Computed values

- amorphous Si28B6P4O75 (BPSG, 3 B : 2 P : 14 Si), reaction P-O + H2 → P-H + H-O of one molecule with one P-O bond, at one 1.58 Å bond picked for a low transition state, with the attacked P bonded to 4 O, and the leaving O to 1 P and 1 Si at an angle of 122° to the bond, with the molecule beside it, before it reacts: r²SCAN+rVV10 (remark: the glass is a bond-switching model) Bader atomic charge Q of the attacked phosphorus centre 3.74 e, partial charge (Bader) on the leaving O -1.59 e, atoms-in-molecules (AIM) net charge of the molecule's attacking hydrogen 0.00 e, Bader effective charge of the H atom that undergoes transfer 0.00 e
- glassy phosphosilicate network of composition Si32P4O74 with 0.125 P atoms per Si, reaction P-O + H2O → P-OH + H-O of one molecule with one P-O bond, one 1.59 Å bond taken as typical, in a 133° P–O–P linkage with 4 O on the attacked P and 2 P on the leaving-group O, once the product has formed: r²SCAN+rVV10 (remark: the glass is a bond-switching model) Bader atomic charge Q of the attacked phosphorus centre 3.77 e, partial charge (Bader) on the leaving O -1.43 e, atoms-in-molecules (AIM) net charge of the molecule's oxygen -1.42 e, Bader effective charge of the H atom that undergoes transfer 0.68 e